Calculated properties

| formula | space group | system | functional | remark | result |
|---|---|---|---|---|---|
| AgBaSi | Immm | neutral antisite silicon on the silver sublattice, 24-atom cell | hybrid DFT (HSE06) | - | density of states within about 0.4 eV of the Fermi energy 0.475 states/eV per atom |
| Sc2TiRu3Si3 | Cm | Sb substituting for Si (next to 3 Ru, 4 Sc and 2 Ti), 1 in 9 | vdW-DF | doubtful: it includes the strain energy of another functional's geometry | substitution energy E<sub>sub</sub> 1.07 eV |
| AlCd<sub>2</sub>AgSe<sub>4</sub> | I-42m | (100)-oriented surface, 15.0 Å film | DFT (r2SCAN) | - | calculated smallest valence-to-conduction band gap at the same k-point 1.391 eV |
| BiTi | P4/nmm | free-standing 2D crystal, 3 layers | r2SCAN+D3(BJ) | - | density of states within about 0.2 eV of the Fermi energy 0.692 states/eV per atom |
| Zn<sub>2</sub>SnGeW<sub>2</sub>O<sub>12</sub> | P-3 | - | DFT (LDA) | doubtful: it includes the strain energy of another functional's geometry | mixing energy relative to ZnSnWO<sub>6</sub> and ZnGeWO<sub>6</sub> in the P-31c structure -0.333 meV/atom |
| AgSrBa<sub>2</sub> | Pnma | (100)-oriented surface, 12.7 Å film | vdW-DF-cx | doubtful: it includes the strain energy of another functional's geometry | surface energy 0.78 J/m^2 |
| Pd<sub>9</sub>FeTi<sub>2</sub> | P4/mmm | titanium-site niobium, 1 in 8 | DFT (r2SCAN) | - | density of states within about 0.4 eV of the Fermi energy 0.438 states/eV per atom; spin polarization around the Fermi energy -20.70 %; net spin magnetic moment per cell 18.25 μB; largest single-site spin moment (m<sub>max</sub>) 3.671 μB |
| Al<sub>2</sub>TaTi<sub>3</sub>C<sub>2</sub> | P3m1 | - | hybrid DFT (HSE06) | - | density of states within about 0.2 eV of the Fermi energy 0.262 states/eV per atom |
| VPd | Pnma | - | vdW-DF3-opt2 | - | calculated electronic band gap 0.00 eV |
| stannite CdCu<sub>2</sub>GeSe<sub>4</sub> | I-42m | cadmium-site manganese, 1 in 4 | r2SCAN+rVV10 | - | net spin magnetic moment per cell 4.999 μB; largest single-site spin moment (m<sub>max</sub>) 4.408 μB |
| ZnAgAu<sub>6</sub>Sr<sub>2</sub> | C2/m | - | DFT (r2SCAN) | - | density of states within about 0.4 eV of the Fermi energy 0.344 states/eV per atom |
| ZrHfSbAs | P-6m2 | - | r2SCAN+SOC | doubtful: it includes the strain energy of another functional's geometry | heat of formation -1.04 eV/atom |